DFT results

* aqueous cleavage of the Ga-O bond of Ga(OH)2(H2O)-OSn(OH)3 (a cluster model of an oxide of In, Ga, Zn or Sn, such as IGZO or ITO) by oxalic acid, 3 further explicit waters, etchant at 1 mol/L, a path on which the metal first binds the new group: ωB97M-V/SMD//B3LYP-D4 (remark: this method missed its lab check; includes the metal's uptake of water; the metal may hold too few waters; forms with a further bridge, which can be much lower, were left out) Gibbs free energy change from the separated reactants to the product complex at 25 °C -93.9 kJ/mol
* bare W(110) versus amorphous SiO2 with 4.1 OH per nm², initial uptake of tetrakis(ethylmethylamido)hafnium after the inhibitor acetylacetone (enol) (100 Pa; a layer with a one-molecule gap in each cell wherever it stays), precursor at 10 Pa: transition-state theory on optB88-vdW//r2SCAN+rVV10 (no better than guessing on published processes) (remark: r2SCAN+rVV10 missed its lab check on sticking probabilities; first steps on ideal surfaces, not a film's selectivity; one patch of a glass that a learned potential made; the slab has a lower form; this approach missed its lab check on selectivity; uptake on SiO2 may be too high; uptake on W(110) is rough) log10 of the uptake selectivity for W(110) over SiO$_2$ (ratio of rates) at 150 °C -4.3, log10 of the uptake selectivity for W(110) over SiO$_2$ (ratio of rates) at 250 °C -5.6, log10 of the uptake selectivity for W(110) over SiO$_2$ (ratio of rates) at 350 °C -6.5